Computed values

Q: What does PBE0-D3(BJ)/SMD//B3LYP-D4 with no outer waters give for the ligand substitution [Pd(H2O)4]²⁺ + C2H7NO ⇄ [Pd(C2H7NO)(H2O)2]²⁺ + 2 H2O in aqueous medium (ligand, in any protonation state: ethanolamine) (remark: the same calculation in ωB97M-V/SMD missed its lab check; the method's mean absolute error on like measurements is 8.8 log units)?
A: The log K for binding at 25 °C is 18.3.

Q: What does r²SCAN-D4/SMD//B3LYP-D4 with 12 explicit outer waters give for the anation of [Fe(H2O)6]³⁺ by H3SiO4⁻ in aqueous medium to yield [Fe(H3SiO4)(H2O)5]²⁺ and H2O (ligand, in any protonation state: silicate) (remark: the same calculation in ωB97M-V/SMD missed its lab check; the method's mean absolute error on like measurements is 1.9 log units)?
A: The log K for binding at 25 °C is 8.3.

Task: estimate the r²SCAN-D4/SMD//B3LYP-D4 with no outer waters result for the aqueous-phase reaction of [Co(H3SiO4)(H2O)5]⁺ with H3SiO4⁻ giving [Co(H3SiO4)2(H2O)4] + H2O (ligand, in any protonation state: silicate) (remark: the same calculation in ωB97M-V/SMD missed its lab check; the method's mean absolute error on like measurements is 8.8 log units).
Answer: log K for binding at 25 °C 8.9

Task: estimate the LC-ωPBE-D3(BJ)/SMD//B3LYP-D4 with no outer waters result for the aqueous equilibrium [Co(H2O)6]²⁺ + CH3O3S⁻ ⇌ [Co(CH3O3S)(H2O)5]⁺ + H2O (ligand, in any protonation state: methanesulfonate) (remark: the same calculation in ωB97M-V/SMD missed its lab check; the method's mean absolute error on like measurements is 8.8 log units).
Answer: log K for binding at 25 °C 2.4

Q: What does PBE0-D3(BJ)/SMD//B3LYP-D4 with 12 explicit outer waters give for the reaction of [Sr(H2O)9]²⁺ with C2H3O2⁻ in water to give [Sr(C2H3O2)(H2O)8]⁺ and H2O (ligand, in any protonation state: acetate) (remark: the same calculation in ωB97M-V/SMD missed its lab check; the method's mean absolute error on like measurements is 2.2 log units)?
A: The log K for binding at 25 °C is 1.2.

Task: estimate the ωB97M-V/SMD//B3LYP-D4 with no outer waters result for the aqueous equilibrium [Ru(H2O)6]³⁺ + S2O3²⁻ ⇌ [Ru(S2O3)(H2O)5]⁺ + H2O (ligand, in any protonation state: thiosulfate) (remark: this method missed its lab check; the method's mean absolute error on like measurements is 8.1 log units).
Answer: log K for binding at 25 °C 27.6 and Δ_rG° at 25 °C -157.3 kJ/mol

Task: estimate the PBE0-D3(BJ)/SMD//B3LYP-D4 with 12 explicit outer waters result for the aqueous equilibrium [Ga(H2O)6]³⁺ + H2P2O7²⁻ ⇌ [Ga(H2P2O7)(H2O)4]⁺ + 2 H2O (ligand, in any protonation state: pyrophosphate) (remark: the same calculation in ωB97M-V/SMD missed its lab check; the method's mean absolute error on like measurements is 2.2 log units).
Answer: log K for binding at 25 °C 6.7

Q: What does r²SCAN-D4/SMD//B3LYP-D4 with 12 explicit outer waters give for the aqueous equilibrium [Ce(H2O)9]⁴⁺ + C3H2O4²⁻ ⇌ [Ce(C3H3O4)(OH)(H2O)6]²⁺ + 2 H2O (ligand, in any protonation state: malonate) (remark: the same calculation in ωB97M-V/SMD missed its lab check; the method's mean absolute error on like measurements is 1.9 log units)?
A: The log K for binding at 25 °C is 10.4.